Computed values

compound  case  functional  remark  result
inward hopping of O at the Pt (111) facet  most weakly bound O adatom at a coverage of 4.2 atoms/nm² (2 per cell), the rest remaining adsorbed, from its most stable surface site to its most stable subsurface site within 2.15 Å of the surface  RPBE + harmonic transition-state theory on rescaled rev-vdW-DF2 geometries and vibrations  not checked against measurements  lg(k/s⁻¹) at 200 °C -2.6; lg(k/s⁻¹) at 300 °C 0.0; lg(k/s⁻¹) at 400 °C 1.9
outward diffusion of B at the Ni-terminated δ-Ni2Si(100) surface  axes b < a < c, 1.9 B atoms/nm², from its most stable site 2.15 to 4.3 Å deep to that up to 2.15 Å deep  r2SCAN+rVV10 + harmonic transition-state theory on rescaled rev-vdW-DF2 geometries and vibrations  not checked against measurements; a host atom moved far off its site; metastable, as a structure with a displaced host atom lies lower; a whole plane shifted sideways, so it may depend on the slab's size  lg(k/s⁻¹) at 200 °C 6.4; lg(k/s⁻¹) at 300 °C 7.5; lg(k/s⁻¹) at 400 °C 8.3
non-crystalline Al2SiO5  reaction Al-O + NH3 → Al-NH2 + H-O of one molecule with one Al-O bond, attack on the Al of one AlO4 unit, at a 1.72 Å bond selected for a low-lying TS and product, leaving O shared by 2 Al at an angle of 169°  transition-state theory on r2SCAN+rVV10  not checked against measurements; a learned potential made the glass; other bonds change too; the search is unsure in glasses with a metal; includes the molecule's move from another atom, where it may react more easily; the attacked bond doesn't fully break; no tunnelling or back reaction  log₁₀ k (k in s⁻¹, from the reactant complex, 400 °C) 2.7; log₁₀ k (k in s⁻¹, from the reactant complex, 900 °C) 7.0
F migration (inward) at IrSi(011) (Si termination)  b<a<c axes, the most weakly bound of 4 adsorbed F atoms per cell (5.1 atoms/nm²), the others staying on the surface, from the minimum-energy site in the 0–2.15 Å depth range to the minimum-energy site in the 2.15–4.3 Å depth range  BEEF-vdW + harmonic transition-state theory on rescaled rev-vdW-DF2 geometries and vibrations  not checked against measurements; a host atom moved far off its site; a whole plane shifted sideways, so it may depend on the slab's size  lg(k/s⁻¹) at 200 °C -4.8; lg(k/s⁻¹) at 300 °C -1.8; lg(k/s⁻¹) at 400 °C 0.3
inward diffusion of O at the Ru(0001) surface  the most weakly bound atom of an adsorbed layer of 10.5 O atoms/nm² (6 per cell), with the others left on the surface, from its most stable site up to 2.15 Å deep to that 2.15 to 4.3 Å deep  r2SCAN+rVV10 + harmonic transition-state theory on rescaled rev-vdW-DF2 geometries and vibrations  not checked against measurements  lg(k/s⁻¹) at 200 °C -10.6; lg(k/s⁻¹) at 300 °C -6.5; lg(k/s⁻¹) at 400 °C -3.6
non-crystalline GeSe  reaction Ge-Ge + HF → Ge-F + H-Ge of one molecule with one Ge-Ge bond, representative site, bond length 2.53 Å, first shell of attacked Ge: 2 Se + 2 Ge, first shell of leaving Ge: 2 Se + 2 Ge at 95°, 108°, 139° to the bond  transition-state theory on r2SCAN+rVV10  not checked against measurements; a learned potential made the glass; may be several orders of magnitude too high; no tunnelling or back reaction  log₁₀ k (k in s⁻¹, from the reactant complex, 25 °C) -16.8; log₁₀ k_eff (effective rate per bond in s⁻¹, equilibrium with 1 bar gas, 25 °C) -19.2
B migration toward the surface in the Al-terminated γ-TiAl(110) slab  indices of the four-atom cell, 1.5 B atoms/nm², from its most stable site up to 2.15 Å deep to that on the surface  rev-vdW-DF2 + harmonic transition-state theory  not checked against measurements  lg(k/s⁻¹) at 200 °C -5.1; lg(k/s⁻¹) at 300 °C -1.9; lg(k/s⁻¹) at 400 °C 0.4
non-crystalline InGaZnO4  reaction Zn-O + H2 → Zn-H + H-O of one molecule with one Zn-O bond, one reaction site chosen for a low transition state: 1.97 Å bond, attacked Zn 4-fold coordinated by O, leaving O linked to 2 Zn and 2 In, making angles of 84°, 113° and 166° with the bond  transition-state theory on r2SCAN+rVV10  not checked against measurements; a learned potential made the glass; may be several orders of magnitude too high; the search is unsure in glasses with a metal; reducing the cations instead may be far more favourable; no tunnelling or back reaction  log₁₀ k (k in s⁻¹, from the reactant complex, 25 °C) 1.1; log₁₀ k_eff (effective rate per bond in s⁻¹, equilibrium with 1 bar gas, 25 °C) -8.3